Calculated properties

[PBEsol] cubic CsMnCl3, Va_Cl^{0} defect, 40-atom cell (remark: doubtful): M_tot per cell = 0.000 Bohr magnetons, maximum site-projected spin moment = 4.271 Bohr magnetons
[optPBE-vdW] foordite (SnNb2O6), (001) surface, 5.6 Å film (remark: doubtful: the cells may differ in a second way, such as a distortion that only some of them made, so their differences needn't come from the stated change): EA = 4.14 eV
[HSE06] BaS2O in Aea2, no. 41: calculated band gap = 2.45 eV
[r2SCAN] Zn2Si2PAs3 in C2, no. 5, Te_P defect, 1 in 4: length of lattice vector a = 12.26 Å, cell length b = 5.588 Å, unit-cell edge length c = 5.609 Å, doped-site bond distance d_avg, averaged over the 4 nearest neighbours = 2.626 Å, change in cell volume per atom = 2.649 %
[PBEsol] TiCoNi2Al2, (010) film, about 12 Å thick (on the ordered crystal's own axes), with Ge for the outermost Al: mean nearest-neighbor separation = 2.470 Å, geometric thickness (center to center of the outermost atoms) = 10.33 Å, nearest-neighbour distance from a substitution site to the rest of the slab = 2.489 Å
[r2SCAN] Sc2GeTe in P63/mmc, (11-20) surface, 4.0 Å film: EA = 4.46 eV
[r2SCAN] SnSiGe4C2 in Pm (remark: doubtful: the cell and its end members may not have kept one structure): formation energy referenced to the Pmm2 phases of SnSi5C2 and SnGe5C2 = -0.399 meV/atom
[PBEsol] RuCu in P-6m2, no. 187, (11-20) surface, 7.8 Å film: work function Φ = 4.61 eV